Computed values

MnRh6Cd4In (space group Amm2) / r²SCAN / energy of formation: -0.22 eV/atom
Sr2Cu2HfSe5 (space group C2/m), (010) surface, 4.0 Å film / optPBE-vdW (remark: doubtful: it includes the strain energy of another functional's geometry) / surface energy: 0.48 J/m2